First-principles data

## cubic AlN in F-43m
r²SCAN results
calculated density: 3.26 g/cm3
energy above the convex hull of competing phases: 24 meV atom⁻¹
atomisation energy per atom: 5.80 eV per atom
measured: AlN (P63mc): density 3.3 g/cm³ (ceramic, AlN > 97%), cohesive energy 5.76 eV per atom (heats of formation)

## LiLuS<sub>2</sub> in C2
r²SCAN results
formation energy: -2.1 eV per atom